At the HSE06 on r²SCAN geometries level, an O atom (bonded to 2 In and 1 Ga; 3.89 Å from the defect) at interstitial H (charge -1; as a hydroxyl; nearest metals Zn at 2.5 Å, In at 2.7 Å, In at 2.9 Å, Zn at 3.0 Å and In at 3.4 Å) in InGaZnO₄ (amorphous, low density, 5.24 g/cm³) (remark: such values missed their lab check; a learned potential made the glass; the structure isn't a minimum in HSE06; it may ionize in a larger cell; metals trap two of the electrons, and in HSE06 such forms are almost never as stable as charge +1) shows a C_Q(¹⁷O) of 6.62 MHz.